First-principles data

We ran r²SCAN+rVV10 on Ag(PF6)2 (P-1, No. 2) and found that its mean spins with what they induce (Ag) is 1 μB. When C16H12FeN6S4 (P21/c) is calculated with r2SCAN meta-GGA, the mean spins with what they induce (Fe) is 4.1 μB. We ran r2SCAN meta-GGA on Na2AuF6 (P21/c) and found that its mean spins with what they induce (Au) is 1 μB. We ran r²SCAN+U+rVV10 on KCdCrCl6 (P-31c, No. 163) and found that its mean spins with what they induce (Cr) is 3 μB.